First-principles data

According to HSE06 on r2SCAN geometries, a Zn atom (neighbours O at 1.89, 1.92, 1.99 and 2.03 Å; nearest metal Zn at 2.68 Å; 2.38 Å from the defect) at interstitial H (charge +1; as a hydroxyl; nearest metals Zn at 2.4 Å, Zn at 2.4 Å, Zn at 2.5 Å, Zn at 2.6 Å and In at 2.6 Å) in amorphous InZnO_x (In/Zn = 1/2) (remark: such values missed their lab check; a learned potential made the glass) has a ⁶⁷Zn NMR quadrupolar coupling parameter C_Q of -22.7 MHz and a quadrupolar asymmetry of 0.74.